Formula  Symmetry  Case  Theory  Result
ordered Ba$_{0.5}$Ca$_{0.5}$Au (110)  P4/mmm, No. 123  5.3 Å film  AM05  density of electronic states g(E) within roughly 0.2 eV on either side of the Fermi level 0.619 states/eV per atom
TiCo2Al2  I4mm  (110) surface, 11.9 Å film  r2SCAN meta-GGA  density of electronic states g(E) within roughly 0.2 eV on either side of the Fermi level 0.706 states/eV per atom
Hf3P  Cmcm  (010) surface, 10.2 Å film  SOGGA  density of electronic states g(E) within roughly 0.2 eV on either side of the Fermi level 0.958 states/eV per atom
SrCuSn$_{2}$ (001)  Cmcm, No. 63  9.0 Å film  SOGGA  density of electronic states g(E) within roughly 0.2 eV on either side of the Fermi level 0.492 states/eV per atom
IrRh$_{3}$Cu$_{3}$ (0001)  P6$_{3}$/m, No. 176  10.8 Å film  DFT (PBEsol)  density of electronic states g(E) within roughly 0.2 eV on either side of the Fermi level 1.147 states/eV per atom
Sc$_{3}$Zn$_{2}$Ga (110)  P4/mmm, No. 123  7.0 Å film  HSE06 hybrid DFT  density of electronic states g(E) within roughly 0.2 eV on either side of the Fermi level 0.674 states/eV per atom
Sc2MnRh3  P-3m1  (10-10) surface, 11.5 Å film  AM05  density of electronic states g(E) within roughly 0.2 eV on either side of the Fermi level 0.539 states/eV per atom; spin polarization near the Fermi level 7.38 %; largest atomic spin magnetic moment 3.829 μB
Ir5Rh4  I4/mmm  (100) surface, 4.0 Å film  optB88-vdW  density of electronic states g(E) within roughly 0.2 eV on either side of the Fermi level 1.864 states/eV per atom
PdNb$_{2}$S$_{2}$Se$_{4}$  C2/m, No. 12  ultrathin sheet, 1 layer  r2SCAN+rVV10  density of electronic states g(E) within roughly 0.2 eV on either side of the Fermi level 0.159 states/eV per atom
Ti$_{4}$GaC$_{2}$S  P$\bar{6}$m2, No. 187  -  r2SCAN+D3(BJ)-ATM  density of electronic states g(E) within roughly 0.2 eV on either side of the Fermi level 0.274 states/eV per atom
CaMg2Zn9  C2/m  (100) surface, 12.7 Å film  r2SCAN meta-GGA  density of electronic states g(E) within roughly 0.2 eV on either side of the Fermi level 0.298 states/eV per atom
W$_{2}$Ga$_{2}$Al$_{7}$  -  slab model of the (010) surface, about 12 Å thick (on the ordered crystal's own axes), with In for the outermost Ga  DFT (PBEsol)  density of electronic states g(E) within roughly 0.2 eV on either side of the Fermi level 0.471 states/eV per atom
Y$_{3}$Ru$_{2}$Au  P4/mmm, No. 123  -  DFT (PBEsol)  density of electronic states g(E) within roughly 0.2 eV on either side of the Fermi level 0.498 states/eV per atom; Hill-averaged shear modulus G$_{H}$ 44.25 GPa; VRH Young's modulus 117.5 GPa; elastic stiffness coefficient c$_{11}$ 199.3 GPa; elastic stiffness coefficient c$_{12}$ 55.23 GPa; elastic stiffness coefficient c$_{13}$ 87.66 GPa
Pd$_{2}$Au$_{2}$Cu (110)  C2/m, No. 12  10.6 Å film  HSE06 hybrid DFT  density of electronic states g(E) within roughly 0.2 eV on either side of the Fermi level 0.312 states/eV per atom
MgRuIrGe  F-43m  (110) surface, 4.3 Å film  r2SCAN meta-GGA  density of electronic states g(E) within roughly 0.2 eV on either side of the Fermi level 1.355 states/eV per atom
CaSc$_{2}$Pt$_{3}$  P4/mmm, No. 123  -  HISS  density of electronic states g(E) within roughly 0.2 eV on either side of the Fermi level 0.445 states/eV per atom